Calculated properties

crystal; symmetry; system; method; remark; eigenvalue of A(³¹P) closest to zero [MHz]; median-magnitude eigenvalue of A(³¹P) [MHz]; ³¹P A-tensor principal component of greatest magnitude [MHz]
zinc-blende GaP; -; defect pair of an oxygen-for-phosphorus substitution and a vacant gallium site (OP–VGa), charge -1, spin 1/2, about C1 symmetry, nucleus: P with 3 Ga at 2.33 to 2.37 Å, with the most spin; HSE06 hybrid DFT; the isotropic part lacks core polarization; 396; 400; 809
zinc-blende InP; F-43m, cubic; antisite phosphorus on the indium sublattice (PIn), charge +1, spin 1/2, about C3v symmetry, nucleus: P with 1 P at 2.28 Å and 3 In at 2.62 to 2.66 Å, 3.98 Å from the atom with the most spin, mean of 3 alike; HSE06 hybrid DFT; "its structure isn't quite that of the measured centre; the isotropic part lacks core polarization"; 63.6; 66.9; 124